Simulation summary

MnO$_5$V$_2$ in #63, element: O, face: (0 1 0) by r²SCAN+U -> E$_f$(V_O) at the surface 3.42 eV
AgErO$_8$W$_2$ in #12 by DFT (r2SCAN) -> formation energy per atom -2.48 eV per atom